* Bi₃Se₂S₂ (space group C2/m, #12): r2SCAN+rVV10 elastic stiffness C11 40.1 GPa, elastic stiffness C12 42.9 GPa, elastic stiffness C13 28.9 GPa, elastic stiffness C22 78.0 GPa, elastic stiffness C23 47.2 GPa, elastic stiffness C33 47.4 GPa
* LaMg8Zn4 (space group I4/mmm): r2SCAN meta-GGA elastic stiffness C11 119 GPa, elastic stiffness C12 16.6 GPa, elastic stiffness C13 24.1 GPa, elastic stiffness C33 95.9 GPa, elastic stiffness C44 35.7 GPa, elastic stiffness C66 40.5 GPa
* V₅Mo₄Fe (space group P4/mmm, #123): r2SCAN meta-GGA elastic stiffness C11 378 GPa, elastic stiffness C12 130 GPa, elastic stiffness C13 129 GPa, elastic stiffness C33 373 GPa, elastic stiffness C44 50.9 GPa, elastic stiffness C66 63.0 GPa
* BiSn4Te2Se (space group P2/m): r2SCAN+rVV10 elastic stiffness C11 76.2 GPa, elastic stiffness C12 34.2 GPa, elastic stiffness C13 39.1 GPa, elastic stiffness C22 78.3 GPa, elastic stiffness C23 44.6 GPa, elastic stiffness C33 69.9 GPa
* Ba₁₀Bi₃Sb₃ (space group P6̄2m, #189): r2SCAN+rVV10 elastic stiffness C11 65.5 GPa, elastic stiffness C12 19.5 GPa, elastic stiffness C13 14.7 GPa, elastic stiffness C33 34.1 GPa, elastic stiffness C44 10.0 GPa
* C₁₂H₁₀N₂S₂Sn (space group P1̄, #2): r2SCAN+rVV10 elastic stiffness C44 5.1 GPa, elastic stiffness C55 6.0 GPa, elastic stiffness C66 5.8 GPa, elastic stiffness C14 -1.7 GPa, elastic stiffness C15 0.2 GPa, elastic stiffness C16 -1.8 GPa
* MnPdO4 (space group P21/c): r2SCAN+U elastic stiffness C46 -51.5 GPa
* Ca3Ga3Al (space group C2/m): r2SCAN meta-GGA elastic stiffness C11 78.6 GPa, elastic stiffness C12 39.2 GPa, elastic stiffness C13 26.7 GPa, elastic stiffness C22 72.0 GPa, elastic stiffness C23 25.0 GPa, elastic stiffness C33 91.3 GPa
* BaS₄O₁₃ (space group C2/c, #15): r2SCAN meta-GGA elastic stiffness C46 4.1 GPa
* Ca₂MgZn₄Ga₃ (space group P4̄m2, #115): r2SCAN meta-GGA elastic stiffness C11 98.7 GPa, elastic stiffness C12 30.8 GPa, elastic stiffness C13 45.4 GPa, elastic stiffness C33 97.0 GPa, elastic stiffness C44 34.6 GPa, elastic stiffness C66 33.4 GPa
* TaFeRuGa (space group F4̄3m, #216): r2SCAN meta-GGA elastic stiffness C11 413 GPa, elastic stiffness C12 169 GPa, elastic stiffness C44 141 GPa
* NiTi₂(PO₄)₃ (space group R3̄c, #167): r2SCAN+U elastic stiffness C11 256 GPa, elastic stiffness C12 120 GPa, elastic stiffness C13 95.1 GPa, elastic stiffness C33 201 GPa, elastic stiffness C44 58.8 GPa, elastic stiffness C14 -3.1 GPa
* YFeNi (space group Imma, #74): r2SCAN meta-GGA elastic stiffness C44 58.6 GPa, elastic stiffness C55 46.2 GPa, elastic stiffness C66 34.6 GPa
* SbCl₃F₂ (space group I4̄, #82): r2SCAN+rVV10 elastic stiffness C16 -3.8 GPa
* Ba₃TaAs₃O (space group Pnma, #62): r2SCAN+rVV10 elastic stiffness C11 89.7 GPa, elastic stiffness C12 23.1 GPa, elastic stiffness C13 15.8 GPa, elastic stiffness C22 91.0 GPa, elastic stiffness C23 29.7 GPa, elastic stiffness C33 67.2 GPa
* Sc₃Pd₄Ag (space group R3̄m, #166): r2SCAN meta-GGA elastic stiffness C11 181 GPa, elastic stiffness C12 107 GPa, elastic stiffness C13 86.6 GPa, elastic stiffness C33 190 GPa, elastic stiffness C44 20.2 GPa, elastic stiffness C14 -18.8 GPa